Calculated properties

Compound & Symmetry & Theory & Result & measured \\
\hline
Ir₂Si (iridium silicide) & No. 189 & DFT-r2SCAN & crystallographic density Dx 16.43 g/cm³; energy relative to the most stable decomposition products 222 meV per atom; E_coh per atom 6.65 eV per atom; DOS at EF 0.76 per eV per atom & Ir2Si (Pnma): density = 17.066 g/cm³ (X-ray) \\
Ti₆Ga₃N₂ (titanium gallium nitride) & No. 193 & DFT-r2SCAN & crystallographic density Dx 5.55 g/cm³; energy relative to the most stable decomposition products 118 meV per atom; E_coh per atom 5.19 eV per atom; DOS at EF 0.65 per eV per atom & - \\
Tl2BeIn4F8 & P-4n2 & r²SCAN+rVV10 & crystallographic density Dx 5.44 g/cm³; energy relative to the most stable decomposition products 69 meV per atom; E_coh per atom 3.94 eV per atom & - \\
Lu₃InO (lutetium indium oxide) & No. 221 & DFT-r2SCAN & crystallographic density Dx 10.92 g/cm³; energy relative to the most stable decomposition products 92 meV per atom; E_coh per atom 5.09 eV per atom; DOS at EF 0.64 per eV per atom & - \\
Ba₄PdN₂Br & No. 166 & r²SCAN+rVV10 & crystallographic density Dx 5.86 g/cm³; energy relative to the most stable decomposition products 151 meV per atom; E_coh per atom 3.99 eV per atom; DOS at EF 0.15 per eV per atom & - \\
Bi₂Ir₂O₇ (bismuth iridium oxide) & No. 227 & DFT-r2SCAN & crystallographic density Dx 11.01 g/cm³; energy relative to the most stable decomposition products -9 meV per atom; E_coh per atom 4.63 eV per atom; DOS at EF 0.37 per eV per atom & - \\
ZnCr₅Se₈ (zinc chromium selenide) & No. 216 & DFT-r2SCAN & crystallographic density Dx 5.38 g/cm³; energy relative to the most stable decomposition products 27 meV per atom; E_coh per atom 3.62 eV per atom; DOS at EF 0.41 per eV per atom & - \\
Hf₄Ta₂AlC₅ (hafnium tantalum aluminum carbide) & No. 194 & DFT-r2SCAN & crystallographic density Dx 12.16 g/cm³; energy relative to the most stable decomposition products 30 meV per atom; E_coh per atom 7.82 eV per atom; DOS at EF 0.26 per eV per atom & - \\
Nb₃N₂ (niobium nitride) & No. 60 & r²SCAN+rVV10 & crystallographic density Dx 8.26 g/cm³; energy relative to the most stable decomposition products 262 meV per atom; E_coh per atom 6.95 eV per atom; DOS at EF 0.36 per eV per atom & - \\
DyNi₂Si (dysprosium nickel silicide) & No. 166 & DFT-r2SCAN & crystallographic density Dx 8.13 g/cm³; energy relative to the most stable decomposition products 28 meV per atom; DOS at EF 0.47 per eV per atom & - \\
Na2ZnSiS4 & I-4 & DFT-r2SCAN & crystallographic density Dx 2.52 g/cm³; energy relative to the most stable decomposition products 17 meV per atom; E_coh per atom 3.64 eV per atom & - \\
HoPtAl & P-62m & DFT-r2SCAN & crystallographic density Dx 11.10 g/cm³; energy relative to the most stable decomposition products 29 meV per atom; DOS at EF 0.62 per eV per atom & - \\